* amorphous phase of In-Ga-Zn-O with 2:3:1 cation stoichiometry, O atom (bonded to 2 In and 1 Ga; to 2 In and 2 Ga without the defect; 2.18 Å from the defect) at an O vacancy holding one H (charge -1; as H on metal; the missing O was bonded to 1 In, 1 Ga and 2 Zn; nearest metals Zn at 1.8 Å, Zn at 1.9 Å, Ga at 2.1 Å, In at 2.4 Å and In at 3.4 Å): r2SCAN meta-GGA (remark: not checked against measurements; a learned potential made the glass; metals trap two of the electrons, and in HSE06 such forms are almost never as stable as charge +1; without the cell's charged background, about 0.2 eV higher per unit of positive charge; with the core hole its sign may differ) initial-state chemical shift of the O 1s binding energy from its mean in the defect-free film -0.04 eV, initial-state chemical shift of the O 1s XPS binding energy from the same atom's defect-free value -0.34 eV
* bare θ-TaN(0001), ending in Ta, ordered monolayer of the carboxylic acid C7H6O2 (R-COOH → RCOO* + ½ H2, R = phenyl), 3.36 molecules per nm², 1 per cell: rev-vdW-DF2 (remark: this kind of calculation missed its lab check; such changes were mostly too negative; a carboxylate has bent over, and binds through its carbon too) work function change upon coating -1.94 eV